Calculated properties

NiHfAs2 (space group P4/nmm), (100) surface plane, film thickness 5.7 Å | hybrid DFT (HSE06) (remark: doubtful: it includes the strain energy of another functional's geometry) | γ_surf 1.5 J m⁻²
cubic Laves phase TiCo2, Y_Ti center, 1/8 substitution | r2SCAN+SOC | density of electronic states g(E) within roughly 0.4 eV on either side of the Fermi level 1.304 states/eV per atom
La2Ag2Al3 (space group C2/m), Ga substituting for Al (5-fold site), 1 in 12 | MACE-MPA-0 (machine-learned potential) | energy of substitution -0.2 eV
ordered Mg0.2Cd0.4Zn0.4O (space group I-4m2), neutral V_O center (next to 4 Zn), 50 atoms per supercell | DFT (r2SCAN) | mean radial displacement of the defect's first coordination shell (positive outward) -0.190 Å | largest atomic shift in the host crystal 0.191 Å
SrVO3 (space group P21/m), (010) surface plane, film thickness 7.9 Å | hybrid DFT (HSE06) | conduction band minimum below the vacuum level 1.6 eV
TiIrO4 (space group I41md), (110) surface plane, film thickness 9.3 Å | DFT (r2SCAN) | γ_surf 1.6 J m⁻²
B4NP2As (space group Cm), (010) surface plane, film thickness 6.1 Å | DFT (r2SCAN) | conduction band minimum below the vacuum level 4.4 eV
NbRhPt3 (space group Cmcm), (001) surface plane, film thickness 3.9 Å | hybrid DFT (HSE06) | theoretical bandgap 0.0 eV
europium(III) fluoride (EuF3) (space group Pnma) | hybrid DFT (HSE06) | maximum local spin moment 5.948 Bohr magnetons
Y3ZnN (space group Pnma) | HISS (remark: doubtful: the average over energy may be far from the value at the Fermi level itself, and can even change the other way) | density of electronic states g(E) within roughly 0.4 eV on either side of the Fermi level 0.160 states/eV per atom
NpAsS (space group P4/nmm), (100) surface, 9.5 Å film | PET-OMat-S (machine-learned potential) | γ_surf 1.0 J m⁻²
CaCoS2O8 (space group C2/m) | hybrid DFT (HSE06) | theoretical largest eigenvalue gap in the neighborhood of the Fermi level 4.943 eV | theoretical electronic gap between occupied and empty levels 4.943 eV | maximum local spin moment 2.705 Bohr magnetons